At the BEEF-vdW level, skutterudite cobalt triarsenide (remark: without LO-TO splitting) shows a top optical phonon of 297 cm-1.